Computed values

Q: What does GGA-PBEsol give for Pd6AlTe (P4/mmm) (on the lattice of ScPd6Te)?
A: The elastic constant C33 is 184.0 GPa, the elastic constant C44 is 49.92 GPa, the isotropic Poisson ratio (VRH) is 0.363, the v_L (polycrystal) is 4.419 km s⁻¹, the S-wave velocity of the polycrystalline material is 2.047 km s⁻¹ and the θ_D from the mean sound velocity is 273.9 K.

Task: estimate the r²SCAN result for InGaAl5As7 (R3m) (on the lattice of InGaAl5P7).
Answer: elastic constant C33 191.5 GPa, elastic constant C44 35.60 GPa, isotropic Poisson ratio (VRH) 0.333, v_L (polycrystal) 5.959 km s⁻¹, S-wave velocity of the polycrystalline material 2.984 km s⁻¹ and θ_D from the mean sound velocity 360.0 K

Task: estimate the GGA-PBEsol result for K5AuP2 (R-3m).
Answer: elastic constant C33 56.07 GPa, elastic constant C44 4.88 GPa, isotropic Poisson ratio (VRH) 0.318, v_L (polycrystal) 3.262 km s⁻¹, S-wave velocity of the polycrystalline material 1.687 km s⁻¹ and θ_D from the mean sound velocity 182.1 K

Q: What does r²SCAN+D3(BJ) give for As2Se3 (P-3m1)?
A: The elastic constant C33 is 46.84 GPa, the elastic constant C44 is 10.33 GPa and the isotropic Poisson ratio (VRH) is 0.270.
When As2Se3 (amorphous) is measured, the Poisson's ratio is 0.29.

Task: estimate the rev-vdW-DF2 result for ReSSe (P3m1).
Answer: elastic constant C33 57.58 GPa, elastic constant C44 12.65 GPa and isotropic Poisson ratio (VRH) 0.300

Task: estimate the GGA-PBEsol result for PdZrMg (P-62m).
Answer: elastic constant C33 113.2 GPa, elastic constant C44 48.51 GPa, isotropic Poisson ratio (VRH) 0.386, v_L (polycrystal) 4.687 km s⁻¹, S-wave velocity of the polycrystalline material 2.021 km s⁻¹ and θ_D from the mean sound velocity 256.9 K

Task: estimate the r²SCAN+D3(BJ) result for AlS (P-3m1).
Answer: elastic constant C33 33.20 GPa, elastic constant C44 7.87 GPa and isotropic Poisson ratio (VRH) 0.258

Q: What does r²SCAN+D3(BJ) give for SnLi2Br6 (P-31m)?
A: The elastic constant C33 is 21.34 GPa, the elastic constant C44 is 3.32 GPa and the isotropic Poisson ratio (VRH) is 0.268.

Task: estimate the GGA-PBEsol result for NiCo3Al4 (P4/mmm).
Answer: elastic constant C33 212.2 GPa, elastic constant C44 146.3 GPa, isotropic Poisson ratio (VRH) 0.293, v_L (polycrystal) 7.009 km s⁻¹, S-wave velocity of the polycrystalline material 3.794 km s⁻¹ and θ_D from the mean sound velocity 560.3 K

Q: What does GGA-PBEsol give for MnNi3La2Si4 (P-4m2) (on the lattice of La2Ni3MnGe4)?
A: The elastic constant C33 is 144.8 GPa, the elastic constant C44 is 76.11 GPa, the highest spin magnetic moment among all atomic sites is 2.660 μ_B, the isotropic Poisson ratio (VRH) is 0.253, the v_L (polycrystal) is 5.209 km s⁻¹ and the S-wave velocity of the polycrystalline material is 2.996 km s⁻¹.

Q: What does rVV10 give for GeBi2Sb2S7 (P-3m1)?
A: The elastic constant C33 is 46.77 GPa, the elastic constant C44 is 22.64 GPa and the isotropic Poisson ratio (VRH) is 0.249.

Q: What does HSE give for RuNb7 (I4/mmm)?
A: The elastic constant C33 is 308.2 GPa, the elastic constant C44 is 46.15 GPa, the isotropic Poisson ratio (VRH) is 0.364, the v_L (polycrystal) is 5.578 km s⁻¹, the S-wave velocity of the polycrystalline material is 2.578 km s⁻¹ and the θ_D from the mean sound velocity is 335.6 K.

Task: estimate the r²SCAN result for NbNiAs (P-62m).
Answer: elastic constant C33 237.8 GPa, elastic constant C44 88.26 GPa, isotropic Poisson ratio (VRH) 0.344, v_L (polycrystal) 5.719 km s⁻¹, S-wave velocity of the polycrystalline material 2.792 km s⁻¹ and θ_D from the mean sound velocity 385.8 K

Q: What does rev-vdW-DF2 give for PtS2 (P-3m1) (on the lattice of NiS2)?
A: The elastic constant C33 is 113.9 GPa, the elastic constant C44 is 107.2 GPa and the isotropic Poisson ratio (VRH) is 0.269.

Task: estimate the r²SCAN result for Ti8Ru3Cu5 (P4mm).
Answer: elastic constant C33 198.3 GPa, elastic constant C44 82.28 GPa, isotropic Poisson ratio (VRH) 0.327, v_L (polycrystal) 5.738 km s⁻¹, S-wave velocity of the polycrystalline material 2.907 km s⁻¹ and θ_D from the mean sound velocity 399.1 K

Task: estimate the HSE result for Zr2InC MAX phase (P63/mmc).
Answer: elastic constant C33 239.8 GPa, elastic constant C44 85.36 GPa, isotropic Poisson ratio (VRH) 0.204, v_L (polycrystal) 6.032 km s⁻¹, S-wave velocity of the polycrystalline material 3.679 km s⁻¹ and θ_D from the mean sound velocity 459.5 K

Task: estimate the GGA-PBEsol result for Zn4O3Se (I-42m) (on the lattice of Zn4O3S).
Answer: elastic constant C33 151.2 GPa, elastic constant C44 47.38 GPa, isotropic Poisson ratio (VRH) 0.396, v_L (polycrystal) 5.466 km s⁻¹, S-wave velocity of the polycrystalline material 2.272 km s⁻¹ and θ_D from the mean sound velocity 322.2 K

Task: estimate the GGA-PBEsol result for ScSH (P-6m2).
Answer: elastic constant C33 254.5 GPa, elastic constant C44 92.19 GPa, isotropic Poisson ratio (VRH) 0.181, v_L (polycrystal) 8.182 km s⁻¹, S-wave velocity of the polycrystalline material 5.104 km s⁻¹ and θ_D from the mean sound velocity 731.1 K

Q: What does HSE give for KBiF6 (R-3)?
A: The elastic constant C33 is 18.17 GPa, the elastic constant C44 is 5.24 GPa, the isotropic Poisson ratio (VRH) is 0.314, the v_L (polycrystal) is 2.058 km s⁻¹, the S-wave velocity of the polycrystalline material is 1.073 km s⁻¹ and the θ_D from the mean sound velocity is 139.1 K.

Task: estimate the GGA-PBEsol result for MoCo3B2 (P6/mmm).
Answer: elastic constant C33 487.0 GPa, elastic constant C44 217.1 GPa, isotropic Poisson ratio (VRH) 0.262, v_L (polycrystal) 7.901 km s⁻¹, S-wave velocity of the polycrystalline material 4.487 km s⁻¹ and θ_D from the mean sound velocity 704.1 K

Task: estimate the GGA-PBEsol result for PdRu3Zr8 (P4/mmm).
Answer: elastic constant C33 191.2 GPa, elastic constant C44 68.63 GPa, isotropic Poisson ratio (VRH) 0.311, v_L (polycrystal) 5.214 km s⁻¹, S-wave velocity of the polycrystalline material 2.728 km s⁻¹ and θ_D from the mean sound velocity 342.5 K

Q: What does r²SCAN give for Zr2CoPtCu2Sn2 (P-4m2)?
A: The elastic constant C33 is 181.4 GPa, the elastic constant C44 is 63.76 GPa, the isotropic Poisson ratio (VRH) is 0.380, the v_L (polycrystal) is 4.566 km s⁻¹, the S-wave velocity of the polycrystalline material is 2.007 km s⁻¹ and the θ_D from the mean sound velocity is 265.0 K.

Task: estimate the r²SCAN result for TlIn4I5 (R-3m).
Answer: elastic constant C33 18.76 GPa, elastic constant C44 12.19 GPa, isotropic Poisson ratio (VRH) 0.330, v_L (polycrystal) 2.162 km s⁻¹, S-wave velocity of the polycrystalline material 1.088 km s⁻¹ and θ_D from the mean sound velocity 103.9 K

Q: What does GGA-PBEsol give for Ru3Ir2Cu2 (R-3m)?
A: The elastic constant C33 is 496.1 GPa, the elastic constant C44 is 111.6 GPa, the isotropic Poisson ratio (VRH) is 0.276, the v_L (polycrystal) is 5.786 km s⁻¹, the S-wave velocity of the polycrystalline material is 3.219 km s⁻¹ and the θ_D from the mean sound velocity is 451.8 K.